Calculated properties

## ordered IrGa0.2Al0.8 (No. 123)
r²SCAN results
resistivity from phonons at 300 K (in the basal plane): 4.685 μΩ cm
resistivity from phonons at 300 K (along c): 5.102 μΩ cm
electron-phonon coupling constant λ: 0.122
electrons' mean free path at 300 K: 80.96 nm

## ZrMoGe2Sb2 (P4mm)
r²SCAN results
remark: doubtful
resistivity from phonons at 300 K (in the basal plane): 62.76 μΩ cm
resistivity from phonons at 300 K (along c): 45.88 μΩ cm
electron-phonon coupling constant λ: 0.235
electrons' mean free path at 300 K: 8.492 nm

## WPt2Ni (No. 119)
r²SCAN results
resistivity from phonons at 300 K (in the basal plane): 13.71 μΩ cm
resistivity from phonons at 300 K (along c): 35.59 μΩ cm
electron-phonon coupling constant λ: 0.334
electrons' mean free path at 300 K: 6.578 nm

## Be5Sc (P6/mmm)
r²SCAN results
resistivity from phonons at 300 K (in the basal plane): 10.55 μΩ cm
resistivity from phonons at 300 K (along c): 8.309 μΩ cm
electron-phonon coupling constant λ: 0.314
electrons' mean free path at 300 K: 13.07 nm

## HfNiSi4 (No. 166)
r²SCAN results
resistivity from phonons at 300 K (in the basal plane): 42.24 μΩ cm
resistivity from phonons at 300 K (along c): 23.77 μΩ cm
electron-phonon coupling constant λ: 0.391
electrons' mean free path at 300 K: 6.920 nm

## Mg3TiAg4 (P4/mmm), on the lattice of Mg3ScAg4
r²SCAN results
resistivity from phonons at 300 K (in the basal plane): 23.82 μΩ cm
resistivity from phonons at 300 K (along c): 19.16 μΩ cm
electron-phonon coupling constant λ: 0.304
electrons' mean free path at 300 K: 7.049 nm

## Ca2Sb (No. 129), on the lattice of Y2Sb
r²SCAN results
remark: doubtful
resistivity from phonons at 300 K (in the basal plane): 143.3 μΩ cm
resistivity from phonons at 300 K (along c): 365.4 μΩ cm
electron-phonon coupling constant λ: 0.617
electrons' mean free path at 300 K: 1.890 nm

## Sr2Cu2InSi (No. 99)
r²SCAN results
resistivity from phonons at 300 K (in the basal plane): 21.29 μΩ cm
resistivity from phonons at 300 K (along c): 143.2 μΩ cm
electron-phonon coupling constant λ: 0.416
electrons' mean free path at 300 K: 6.649 nm